NV (charge state −1) in diamond with a C-13 isotope fraction of 3.55% under an applied strain of (−1.5, +1.5, 0)% was studied in r2SCAN hyperfine tensors in a cluster-correlation expansion, where its Ramsey time T2* equals 0.339 µs and its Hahn-echo time T2 equals 0.282 ms.
Within r2SCAN hyperfine tensors in a cluster-correlation expansion, the NV⁻ center with two Ge cap atoms in 3C-SiC containing 0.9% ¹³C and 4.7% ²⁹Si under (0, +0.6, 0)% strain is found to have a Ramsey time T2* of 0.427 µs and a Hahn-echo time T2 of 1.43 ms.